Calculated properties

1. diffusion of the Ni self-interstitial along the coincidence interface of NiAl(110) with Ta-terminated WC-type TaN(0001), matched at 13:20 surface cells, rotated by 16.1°, TaN strained by 1.5% and -0.6%: r²SCAN (remark: this method missed its lab check; an idealized interface) barrier height for diffusive migration along [001] 1.49 eV, barrier height for diffusive migration along [1-10] 1.49 eV, excess migration barrier over bulk for the easiest direction 1.27 eV, migration barrier in the easiest direction minus the bulk's, plus the segregation energy -1.43 eV
2. thermal ALD of Ni on Ni(111) from NiCl2, then O2, then H2, doses: 10 Pa for 2 s then 100 Pa for 10 s then 100 Pa for 10 s, with 5 s purges: a mean-field microkinetic model on rev-vdW-DF2 (worse than guessing on published processes) (remark: this model missed its lab check; growth may be false or begin too cold, as the functionals may put it too far downhill; may miss an oxide, with no Hubbard U; by-products leave only because the model's crowding weakens their binding; self-limited growth; growth may be false, as a reactant would probably just condense) net Ni growth per cycle at 100 °C 1.8 atoms/nm², net Ni growth per cycle at 200 °C 4.1 atoms/nm²